Simulation summary

1. AuCuSn8 (No. 21): DFT-PBE (remark: doubtful) density of states within about 0.2 eV of the Fermi level 0.484 states/eV per atom
2. hcp Hf (P63/mmc): DFT-r2SCAN density of states within about 0.2 eV of the Fermi level 0.658 states/eV per atom, mean Fermi velocity 4.650 10⁵ m/s
3. Fe3Co2Ni (No. 164): DFT-r2SCAN density of states within about 0.2 eV of the Fermi level 1.137 states/eV per atom, spin polarisation near the Fermi level -75.86 %, largest spin moment on one atom 3.059 μB
4. Ni2AuAlSb2 (No. 160), -3.6% isotropic strain within the (0001) plane: DFT-PBEsol density of states within about 0.2 eV of the Fermi level 0.367 states/eV per atom, energy relative to the unstrained cell 20.58 meV/atom, mean in-plane stress, positive in tension -5.364 GPa
5. PtCuAl4 (No. 65), pressurized to 12 GPa: WC density of states within about 0.2 eV of the Fermi level 0.321 states/eV per atom
6. ZrTaC2 (No. 166): vdW-DF2 density of states within about 0.2 eV of the Fermi level 0.275 states/eV per atom
7. TiTa3Nb2C3 (No. 8), -1% isotropic strain within the (001) plane: DFT-PBEsol density of states within about 0.2 eV of the Fermi level 0.296 states/eV per atom, energy relative to the unstrained cell 3.747 meV/atom, mean in-plane stress, positive in tension -4.407 GPa
8. ScNi2 (No. 227): WC density of states within about 0.2 eV of the Fermi level 0.719 states/eV per atom
9. NiAs-type MoN (P63/mmc), +1% biaxial strain in the (0001) plane, other dimensions held: DFT-PBEsol density of states within about 0.2 eV of the Fermi level 0.472 states/eV per atom, mean Fermi velocity 6.877 10⁵ m/s, energy relative to the unstrained cell 4.821 meV/atom, mean in-plane stress, positive in tension 7.917 GPa
10. Pt2GeSi (No. 51), +3% isotropic strain within the (001) plane: DFT-PBE density of states within about 0.2 eV of the Fermi level 0.200 states/eV per atom, energy relative to the unstrained cell 19.34 meV/atom, mean in-plane stress, positive in tension 6.573 GPa
11. TiNbO4 (No. 65), +4.5% shear deformation between [001] and [010]: DFT (LDA) density of states within about 0.2 eV of the Fermi level 0.562 states/eV per atom
12. MnFe4Pt2Ni3 (No. 6): vdW-DF-cx density of states within about 0.2 eV of the Fermi level 0.728 states/eV per atom, spin polarisation near the Fermi level -41.51 %, largest spin moment on one atom 3.254 μB
13. rock-salt HfC (Fm-3m), -1.6% biaxial strain in the (001) plane: DFT-PBE density of states within about 0.2 eV of the Fermi level 0.141 states/eV per atom, energy relative to the unstrained cell 11.91 meV/atom, mean in-plane stress, positive in tension -9.944 GPa
14. Re3C (No. 63): SCAN density of states within about 0.2 eV of the Fermi level 0.246 states/eV per atom
15. TiMoSi2 (No. 31), +4.5% shear deformation between [001] and [100]: DFT-PBEsol density of states within about 0.2 eV of the Fermi level 0.508 states/eV per atom, energy relative to the unstrained cell 8.210 meV/atom, shear stress 4.121 GPa
16. Sr2RuNbO6 (No. 123), -1.5% isotropic strain within the (001) plane: DFT-PBE (remark: doubtful) density of states within about 0.2 eV of the Fermi level 0.254 states/eV per atom, spin polarisation near the Fermi level -34.77 %, largest spin moment on one atom 0.807 μB
17. Ti2NBr (Pmm2), +1.5% biaxial strain in the (001) plane: rev-vdW-DF2 density of states within about 0.2 eV of the Fermi level 0.557 states/eV per atom, mean Fermi velocity 2.158 10⁵ m/s
18. Be5Zn (No. 191): DFT-r2SCAN density of states within about 0.2 eV of the Fermi level 0.184 states/eV per atom
19. Na6CSe (No. 187), lattice parameters set to Na6CTe values: DFT-PBE density of states within about 0.2 eV of the Fermi level 0.247 states/eV per atom
20. Zr3VC4 (No. 221), -1% isotropic strain within the (110) plane: DFT-r2SCAN density of states within about 0.2 eV of the Fermi level 0.317 states/eV per atom, energy relative to the unstrained cell 4.173 meV/atom, mean in-plane stress, positive in tension -5.497 GPa
21. Ag2NiO2 (R-3m): DFT-PBEsol density of states within about 0.2 eV of the Fermi level 0.547 states/eV per atom, spin polarisation near the Fermi level 46.88 %, largest spin moment on one atom 0.379 μB
22. LuNbO2Se2 (P-4m2): DFT-PBE (remark: doubtful) density of states within about 0.2 eV of the Fermi level 0.304 states/eV per atom
23. VPd3Ni2SiGe2 (Pm), -2.4% biaxial strain in the (001) plane: revPBE density of states within about 0.2 eV of the Fermi level 0.602 states/eV per atom, spin polarisation near the Fermi level -11.99 %, largest spin moment on one atom 1.236 μB
24. BaSrCd4Sb4 (No. 10): DFT-PBE density of states within about 0.2 eV of the Fermi level 0.036 states/eV per atom, shear modulus (Hill average) 17.26 GPa, Young's modulus (Hill average) 44.70 GPa
25. HfRhGe (No. 189), -3% isotropic strain within the (0001) plane: DFT-PBE density of states within about 0.2 eV of the Fermi level 0.503 states/eV per atom
26. CoNiCu (No. 156): DFT-PBEsol density of states within about 0.2 eV of the Fermi level 1.052 states/eV per atom, mean Fermi velocity 3.056 10⁵ m/s, spin polarisation near the Fermi level -66.62 %, largest spin moment on one atom 1.623 μB
27. 1T-chromium diselenide, biaxially strained by +1.5% in the (0001) plane, cell otherwise fixed: DFT-r2SCAN density of states within about 0.2 eV of the Fermi level 0.496 states/eV per atom, mean Fermi velocity 4.691 10⁵ m/s, spin polarisation near the Fermi level 50.41 %, largest spin moment on one atom 2.878 μB
28. TaWS2Se2 (No. 156), pressurized to 4 GPa: DFT (LDA) density of states within about 0.2 eV of the Fermi level 0.433 states/eV per atom
29. TiSSe, ultrathin sheet: DFT-PBEsol density of states within about 0.2 eV of the Fermi level 0.272 states/eV per atom
30. Ti3Co3Ge2Si (No. 174), -2% isotropic strain within the (0001) plane: DFT-PBEsol density of states within about 0.2 eV of the Fermi level 0.687 states/eV per atom, energy relative to the unstrained cell 9.678 meV/atom, mean in-plane stress, positive in tension -6.181 GPa
31. HgCdSeTe (P4/mmm): DFT-PBEsol density of states within about 0.2 eV of the Fermi level 0.373 states/eV per atom
32. NiSc (No. 221): DFT-PBEsol (remark: doubtful: the k-mesh, or the interpolation on it, may be too coarse) density of states within about 0.2 eV of the Fermi level 0.642 states/eV per atom